Within HSE06 (relaxed in HSE06) + transition-state theory with r²SCAN prefactors, H_i in a-In-Al-Zn-O (In:Al:Zn = 3:1:2) (154-atom sample no. 5) (remark: a learned potential made the glass; the activation energy is too high, to judge by measurements on In-Ga-Zn oxides) is found to have a log10 of the defect's diffusivity in cm²/s (charge +1, at 100 °C) of -17.6, a log10 of the defect's diffusivity in cm²/s (charge +1, at 200 °C) of -14.3, a log10 of the defect's diffusivity in cm²/s (charge +1, at 300 °C) of -12.1 and a log10 of the defect's diffusivity in cm²/s (charge +1, at 400 °C) of -10.6.
Within HISS + transition-state theory with r²SCAN prefactors, H_i in a-In-Ga-Zn-O (In:Ga:Zn = 1:4:1) (174-atom sample no. 2) (remark: a learned potential made the glass; the activation energy is too high, to judge by measurements) is found to have a log10 of the defect's diffusivity in cm²/s (at 100 °C, Fermi level at the conduction band minimum, with trapping at charge -1) of -26.3.